DFT results

| formula | system | functional | remark | result |
|---|---|---|---|---|
| H-Ge(100) surface (2×1, 1 H on each dimer atom) | etch step F2(g) → F (on a further Ge) + F (on the site's own Ge), with none of the surface's bonds parted, though Ge-Ge is stretched to 3.0 Å (the first reaction of F2 near the Ge-Ge back bond of (*Ge)2GeF2; once the site has reacted with 1 HF), 1.28 nm² cell | r²SCAN+rVV10 | - | change in the cell's outward dipole (with the products adsorbed, from the surface before the step) -0.40 e Å |
| (0001) surface of β-Si3N4 covered with NH2 (6.0 nm⁻²) and NH (6.0 nm⁻²) | reaction Ta-N-H* + BCl3 → Ta-N-BCl2* + HCl (next cycle's ligand exchange; following N-H* + TaCl5 → N-TaCl4* + HCl and then N-TaCl4* + NH3 → N-TaCl3(NH2)* + HCl and then N-TaCl3(NH2)* + NH3 → N-TaCl2(NH2)2* + HCl and then N-TaCl2(NH2)2* + NH3 → N-TaCl(NH2)3* + HCl and then N-TaCl(NH2)3* + NH3 → N-Ta(NH2)4* + HCl; the grafted Ta is bonded to one NH of the surface), 1.50 nm² cell | r²SCAN+rVV10 | - | change in the cell's outward dipole (after the step, with any gaseous product gone, from the surface before the step) -0.48 e Å |
| clean Si(001)-2×1 apart from a top layer of Ge | reaction AsH* → As* + H* (decomposition of an adsorbed fragment; the group's H moves to a surface Ge atom that is bonded to its site) bridging neighbouring atoms of two dimers in one row (Ge and Ge), 2.36 nm² cell | r²SCAN+rVV10 | - | change in the cell's outward dipole (at the transition state, from the surface before the step) -0.03 e Å; Hirshfeld charge of the reacting Ge atom (at the transition state) 0.01 e; Hirshfeld charge of the reacting As atom (at the transition state) -0.01 e; Hirshfeld charge of the reacting H atom (at the transition state) -0.06 e; change in the cell's outward dipole (with the products adsorbed, from the surface before the step) -0.13 e Å |
| otherwise H-passivated Si(110) surface | reaction GeCl3* + H* → GeCl2* + HCl(g) (elimination from an adsorbed fragment; the group's Cl leaves with the other site's H) at two bonded surface atoms (Si-GeCl3 and Si-H), 1.25 nm² cell | r²SCAN+rVV10 | the saddle may be that of another motion | change in the cell's outward dipole (at the transition state, from the surface before the step) 0.09 e Å; Hirshfeld charge of the reacting Si atom (at the transition state) -0.06 e; Hirshfeld charge of the reacting H atom (at the transition state) 0.02 e; Hirshfeld charge of the reacting Ge atom (at the transition state) 0.36 e; Hirshfeld charge of the reacting Cl atom (at the transition state) -0.17 e |
| amorphous SiO2 with 1.4 free OH per nm² | etch step (*O)3SiF + H2O(g) → (*O)2SiF(OH) + *OH (H2O breaking the Si-O back bond), at the Si that starts bonded to F at 1.58, O at 1.63, O at 1.63 and O at 1.65 Å, whose 1.65 Å bond breaks, 1.45 nm² cell | r²SCAN+rVV10 | one patch of a glass that a learned potential made; one site of one small amorphous model; the surface is metastable, as it has a lower form | change in the cell's outward dipole (with the products adsorbed, from the surface before the step) 0.06 e Å |
| otherwise H-covered 4H-SiC(11-20) | reaction SiH2(g) + CH3* → CH2(SiH3)* (insertion in a surface bond) at a surface Si atom, a neighbouring C bears H, 1.07 nm² cell | r²SCAN+rVV10 | - | change in the cell's outward dipole (at the transition state, from the surface before the step) -0.15 e Å; change in the cell's outward dipole (with the products adsorbed, from the surface before the step) -0.09 e Å |